tetragonal Cr2GeO6 [P42/mnm, no. 136], bands: r2scan, kelvin: 600 by r2SCAN+DMFT on the frontier bands at 600 K, paramagnetic → lasting local magnetic moment from dynamical mean-field theory for the frontier bands 2 μB